Calculated properties

Ta5Fe in P4/mmm, (101) surface, 9.1 Å film by EAM (force field) -> γ$_{surf}$ 2.6 J/m^2
LaYRhCu in F-43m, (110) surface, 4.9 Å film by r2SCAN+SOC -> γ$_{surf}$ 0.8 J/m^2
(010)-oriented TcP$_{3}$ surface in Pnma, No. 62, thickness t = 6.1 Å by r2SCAN+SOC (remark: doubtful: it includes the strain energy of another functional's geometry) -> γ$_{surf}$ 1.6 J/m^2
(010)-oriented YGe$_{2}$NbO$_{6}$ surface in Amm2, No. 38, thickness t = 9.3 Å by HSE06 -> electron affinity χ 3.1 eV
VW2Ge3Si3 in I4mm, In substituting for Ge (next to 1 Ge, 4 Si, 1 V and 4 W), 1 in 12 by PBEsol -> DOS within ~0.4 eV of E$_{F}$ 0.304 states/eV per atom
(001)-oriented MgSrGe$_{3}$ surface in Cmcm, No. 63, thickness t = 8.1 Å by r²SCAN -> DOS within ~0.2 eV of E$_{F}$ 0.413 states/eV per atom
ZrRb$_{2}$Cl$_{6}$ in I4/m, No. 87 by PBEsol -> crystallographic density D$_{x}$ 3.037 g/cm3, unit-cell parameter a 7.144 Å, average bond length from Rb to its 8 closest atoms 3.520 Å; vs observed: ZrRb2Cl6 (Fm-3m): density = 2.94 g/cm³ (298 K)
Ir$_{2}$SbAsS$_{2}$ in P2$_{1}$, No. 4 by r²SCAN -> CBM effective mass 0.50 m₀